Computed values

| compound | symmetry | theory | remark | formation enthalpy [eV/atom] |
|---|---|---|---|---|
| C5H10N2Se2 | C2/c | DFT-LDA | doubtful: it includes the strain energy of another functional's geometry | -0.10 |
| YScTe | P4/nmm | SCAN | doubtful: it includes the strain energy of another functional's geometry | -0.99 |